Simulation summary

BaAlSi(10-12) surface in P-6m2, No. 187 by r2SCAN+rVV10 => surface energy 1.0 J/m²
TbRhIn in P-62m, No. 189 by r2SCAN => density 9.86 g/cm³, energy above competing phases 7 meV/atom, states at Fermi level 0.56 per eV per atom
SiC: 4H-SiC with 3 O added, structure 8d37e5 by r2SCAN => energy from the start -1.24 eV
AcPt in Fm-3m by PBE => volume 30 Å³ per atom